Calculated properties

Sn₂ZrS₃Te₃ (No. 156) | optB88-vdW | formation energy from the elements: -0.6 eV atom⁻¹
Ca₃Mg₄Ag₂La₃ (No. 44) | PET-OMAD-S (machine-learned potential) | formation energy from the elements: -0.2 eV atom⁻¹
Hf₃PtAl₃Si₂ (No. 189) | SCAN+rVV10 | formation energy from the elements: -0.8 eV atom⁻¹
BaCaAg4Si4 (Cmmm) | HSE06 | formation energy from the elements: -0.2 eV atom⁻¹
Ga₄PAs₃ (No. 25) | PET-OMat-S (machine-learned potential) | formation energy from the elements: -0.3 eV atom⁻¹
LiAg2NbSe3S (Cm) | optB88-vdW | formation energy from the elements: -0.7 eV atom⁻¹
Ta3NbMo2 (P4/mmm) | r2SCAN+rVV10 (remark: doubtful: it includes the strain energy of another functional's geometry) | formation energy from the elements: -0.1 eV atom⁻¹
Y4Te3Se3S (C2) | MACE-MPA-0 (machine-learned potential) | formation energy from the elements: -1.6 eV atom⁻¹